{"formula": "orthorhombic K2LiGaAs2", "sg": "Cmce", "xc": "r2SCAN+rVV10", "donor level depth EC − ED (hydrogenic model) [meV]": 20.2, "aB* of a hydrogen-like donor [Å]": 31.5, "total (electronic + ionic) dielectric constant ε0 for screening of a point charge": 11.3}
{"formula": "monoclinic LaIn3S6", "sg": "P21/m", "xc": "r2SCAN", "donor level depth EC − ED (hydrogenic model) [meV]": 7.8, "aB* of a hydrogen-like donor [Å]": 44.2, "total (electronic + ionic) dielectric constant ε0 for screening of a point charge": 20.8}
{"formula": "defect chalcopyrite zinc indium selenide", "xc": "r2SCAN+rVV10", "donor level depth EC − ED (hydrogenic model) [meV]": 19.6, "aB* of a hydrogen-like donor [Å]": 36.0, "total (electronic + ionic) dielectric constant ε0 for screening of a point charge": 10.2}
{"formula": "Ag3CuS2", "sg": "I41/a", "xc": "r2SCAN", "donor level depth EC − ED (hydrogenic model) [meV]": 32.3, "aB* of a hydrogen-like donor [Å]": 14.0, "total (electronic + ionic) dielectric constant ε0 for screening of a point charge": 16.3}
{"formula": "monoclinic Be2Sn2As3P", "sg": "C2", "xc": "r2SCAN", "donor level depth EC − ED (hydrogenic model) [meV]": 29.7, "aB* of a hydrogen-like donor [Å]": 18.3, "total (electronic + ionic) dielectric constant ε0 for screening of a point charge": 12.9}
{"formula": "LiMgInSe3", "sg": "Cm", "xc": "r2SCAN+rVV10", "donor level depth EC − ED (hydrogenic model) [meV]": 58.8, "aB* of a hydrogen-like donor [Å]": 15.9, "total (electronic + ionic) dielectric constant ε0 for screening of a point charge": 7.8}
{"formula": "tetragonal In2TeS2", "sg": "I41md", "xc": "r2SCAN+rVV10", "donor level depth EC − ED (hydrogenic model) [meV]": 51.7, "aB* of a hydrogen-like donor [Å]": 17.0, "total (electronic + ionic) dielectric constant ε0 for screening of a point charge": 8.3}
{"formula": "MgHgZn2S4", "sg": "I-4", "xc": "r2SCAN", "donor level depth EC − ED (hydrogenic model) [meV]": 30.9, "aB* of a hydrogen-like donor [Å]": 23.4, "total (electronic + ionic) dielectric constant ε0 for screening of a point charge": 9.9}
{"formula": "monoclinic Ag2SiS3", "sg": "P21/c", "xc": "r2SCAN", "donor level depth EC − ED (hydrogenic model) [meV]": 40.6, "aB* of a hydrogen-like donor [Å]": 17.6, "total (electronic + ionic) dielectric constant ε0 for screening of a point charge": 10.3}
{"formula": "triclinic Ca5Ge3O11", "sg": "P-1", "xc": "r2SCAN", "donor level depth EC − ED (hydrogenic model) [meV]": 85.7, "aB* of a hydrogen-like donor [Å]": 8.0, "total (electronic + ionic) dielectric constant ε0 for screening of a point charge": 10.9}
{"formula": "tetragonal In2TeS4", "sg": "I4/m", "xc": "r2SCAN", "donor level depth EC − ED (hydrogenic model) [meV]": 20.4, "aB* of a hydrogen-like donor [Å]": 22.2, "total (electronic + ionic) dielectric constant ε0 for screening of a point charge": 15.9}
{"formula": "monoclinic SbAs3Se6", "sg": "P21/m", "xc": "r2SCAN+rVV10", "donor level depth EC − ED (hydrogenic model) [meV]": 1.7, "aB* of a hydrogen-like donor [Å]": 77.8, "total (electronic + ionic) dielectric constant ε0 for screening of a point charge": 56.8}
{"formula": "chalcopyrite cadmium silicon arsenide", "sg": "I-42d", "xc": "PBEsol", "donor level depth EC − ED (hydrogenic model) [meV]": 2.8, "aB* of a hydrogen-like donor [Å]": 160.4, "total (electronic + ionic) dielectric constant ε0 for screening of a point charge": 16.1}
{"formula": "tetragonal In2TeSe4", "sg": "I4/m", "xc": "r2SCAN+rVV10", "donor level depth EC − ED (hydrogenic model) [meV]": 11.1, "aB* of a hydrogen-like donor [Å]": 36.9, "total (electronic + ionic) dielectric constant ε0 for screening of a point charge": 17.6}
{"formula": "triclinic Ag2CdSiTe2Se2", "sg": "P1", "xc": "r2SCAN+rVV10", "donor level depth EC − ED (hydrogenic model) [meV]": 19.9, "aB* of a hydrogen-like donor [Å]": 34.7, "total (electronic + ionic) dielectric constant ε0 for screening of a point charge": 10.5}
{"formula": "tetragonal indium sulfide", "sg": "I41md", "xc": "r2SCAN+rVV10", "donor level depth EC − ED (hydrogenic model) [meV]": 87.3, "aB* of a hydrogen-like donor [Å]": 11.4, "total (electronic + ionic) dielectric constant ε0 for screening of a point charge": 7.4}
{"formula": "tetragonal CdBeSe2", "sg": "I-42d", "xc": "r2SCAN+rVV10", "donor level depth EC − ED (hydrogenic model) [meV]": 31.4, "aB* of a hydrogen-like donor [Å]": 24.6, "total (electronic + ionic) dielectric constant ε0 for screening of a point charge": 9.3}
{"formula": "tetragonal AgCd2InS4", "sg": "I-42m", "xc": "r2SCAN", "donor level depth EC − ED (hydrogenic model) [meV]": 24.6, "aB* of a hydrogen-like donor [Å]": 31.3, "total (electronic + ionic) dielectric constant ε0 for screening of a point charge": 9.3}
{"formula": "InTaO3", "sg": "C2/m", "xc": "r2SCAN", "donor level depth EC − ED (hydrogenic model) [meV]": 10.2, "aB* of a hydrogen-like donor [Å]": 19.5, "total (electronic + ionic) dielectric constant ε0 for screening of a point charge": 37.0}
{"formula": "triclinic Ga27As26N", "sg": "P1", "xc": "r2SCAN", "donor level depth EC − ED (hydrogenic model) [meV]": 3.7, "aB* of a hydrogen-like donor [Å]": 138.5, "total (electronic + ionic) dielectric constant ε0 for screening of a point charge": 14.1}
{"formula": "orthorhombic Ga2GeO5", "sg": "Cmcm", "xc": "r2SCAN", "donor level depth EC − ED (hydrogenic model) [meV]": 20.4, "aB* of a hydrogen-like donor [Å]": 22.5, "total (electronic + ionic) dielectric constant ε0 for screening of a point charge": 15.9}
{"formula": "rhombohedral In2TeSe", "sg": "R3m", "xc": "r2SCAN", "donor level depth EC − ED (hydrogenic model) [meV]": 18.5, "aB* of a hydrogen-like donor [Å]": 39.9, "total (electronic + ionic) dielectric constant ε0 for screening of a point charge": 9.7}
{"formula": "chalcopyrite BeSnAs2", "sg": "I-42d", "xc": "r2SCAN+rVV10", "donor level depth EC − ED (hydrogenic model) [meV]": 27.5, "aB* of a hydrogen-like donor [Å]": 19.3, "total (electronic + ionic) dielectric constant ε0 for screening of a point charge": 13.2}
{"formula": "monoclinic LiLaSe2", "sg": "P21/c", "xc": "r2SCAN", "donor level depth EC − ED (hydrogenic model) [meV]": 43.4, "aB* of a hydrogen-like donor [Å]": 9.3, "total (electronic + ionic) dielectric constant ε0 for screening of a point charge": 18.0}